Computed values

Calculations on the cesium rhodium vanadium sulfide Cs2RhVS4 (space group No. 70) with r²SCAN+rVV10 yield a hole mass (along a) of 0.74 m_e, a hole mass (along c) of 6.7 m_e and a hole mass (along b) of 39 m_e.